Simulation summary

Within PBE0, O8Si2SnTi (space group Pmmm, no. 47) (remark: doubtful: it includes the strain energy of another functional's geometry) is found to have an alloy formation enthalpy from the Pmmm parent compounds TiSiO4 and SnSiO4 of 14.92 meV per atom.